Formula & Space group & System & Theory & Remark & Result \\
\hline
AlGaNP & P3m1 & P = 3 GPa & r²SCAN & - & volume change -2.496 % \\
AlH$_{6}$K$_{2}$Li & Fm$\bar{3}$m & P = 3 GPa & M06-2X & - & calculated minimum direct energy gap 6.855 eV \\
Hg$_{2}$InRbSe$_{4}$ & I222 & in the unit cell of CsHg$_{2}$InSe$_{4}$ & GGA-PBEsol & - & calculated minimum direct energy gap 1.519 eV \\
AuPd & P$\bar{6}$m2 & - & GGA-PBEsol & - & resistivity–mean free path product in the basal plane 7.224 10⁻¹⁶ Ω m²; c-axis resistivity scaling figure of merit (ρ$_{0λ}$) 16.25 10⁻¹⁶ Ω m² \\
LaPdSb & F$\bar{4}$3m & - & PET-OMat-S (machine-learned potential) & - & average volume per atom 27 Å3/atom \\
BCCo$_{4}$Sc$_{2}$Si$_{2}$ & Amm2 & - & GGA-PBEsol & - & longitudinal sound velocity v$_{l}$ (polycrystalline) 7.855 km/s; isotropic aggregate V$_{S}$ 4.549 km/s; Θ$_{D}$ (elastic) 672.4 K \\
F$_{6}$FrPt & R$\bar{3}$m & (0001) plane strained biaxially by +2% & GGA-PBEsol & - & calculated energy gap 0.0 eV \\
ordered Sr$_{0.5}$Ca$_{0.5}$PtGe$_{3}$ & Amm2 & - & GGA-PBEsol & - & average volume per atom 20 Å3/atom \\
Hf$_{2}$S & P6$_{3}$/mmc & - & MS-B86bl & doubtful & electronic density of states near the Fermi level (within about 0.2 eV) 0.449 states/eV per atom \\
NbTiGeSi$_{3}$ & #5 & constrained to the HfTiGeSi$_{3}$ lattice & GGA-PBEsol & - & electron-phonon coupling parameter 0.207; electron mean free path (EMFP) at 300 K 16.52 nm \\
CoCuP$_{4}$W$_{2}$ & P$\bar{3}$m1 & - & r²SCAN & - & E$_{form}$ -0.4 eV per atom \\
I$_{3}$InNa$_{2}$ & Immm & - & GGA-PBEsol & doubtful: it relaxed to a cell whose proportions differ from the given one's by over 8% & average volume per atom 36 Å3/atom \\